r²SCAN predicts that the Nb-Ir-In compound Nb12IrIn3 [Pmmm] has a D(E_F) of 0.94 per eV per atom. r²SCAN predicts that YNpGe2O8 [I-4m2] has a hole effective density of states (Nv) at room temperature of 6.6e+20 cm^-3, a spacing between the uppermost valence band and the next one of like spin of 0.00 eV and an absolute VBM↑–VBM↓ separation of 0.73 eV.